Ca4Al6O13 [I-43m], neutral Ca-site vacancy, Ca-rich conditions by r²SCAN => ΔEf 10.40 eV
MgCrO4 [C2/m] by r²SCAN => O vacancy formation energy E_vac at the surface 3.31 eV
La3Pd2Cu3(10-10) surface [P-62m] by r²SCAN => surface energy 0.95 J m⁻²
CuAl2-type Ta2Ni(321) surface, non-spin-polarized by r²SCAN => surface energy 2.96 J m⁻²
Nd3FeO6(110) surface [Cmc21] by r²SCAN => surface energy 1.03 J m⁻²
La12Sb3PO28 [C2/m] by r²SCAN => high-frequency dielectric constant ε∞ (r2SCAN) 4.20
ZrVO4 [P2/c], start: r²SCAN by DFT (r2SCAN) => starting DFT (r2SCAN) gap for G0W0 0.83 eV
KLaPdO3(100) surface [C2/m] by r²SCAN => surface energy 0.62 J m⁻²
SmHfF7 [P21] by r²SCAN => ΔHf -4.24 eV atom⁻¹
Ca2VN3 [C2/c] by r²SCAN => ρ 3.43 g/cm3, energy relative to competing phases -144 meV per atom, E_coh 5.28 eV atom⁻¹
Cu2ZnSiTe2S2 [C2] by HSE06 => calculated energy gap 1.74 eV
Ruddlesden-Popper Ba2SnO4 [I4/mmm] by r2SCANh => calculated Eg^dir 4.72 eV, calculated band gap with SOC 4.37 eV, ρ 6.65 g/cm3, energy relative to competing phases -30 meV per atom [lab value: Ba2SnO4 (I4/mmm): density = 6.4 g/cm³ (nanostructure, experimental, nanocrystalline powder, hydrostatic in toluene)]
Zr4Ni2N(311) surface [Fd-3m], non-spin-polarized by r²SCAN => surface energy 2.13 J m⁻²
CuMg2GaS4 [I-42m] by r²SCAN => ρ 3.13 g/cm3, energy relative to competing phases 38 meV per atom, E_coh 3.90 eV atom⁻¹
CuV16Si7O56 [R-3] by r²SCAN => ΔHf -2.47 eV atom⁻¹
cubic ZrOS by HSE06 => calculated energy gap 3.54 eV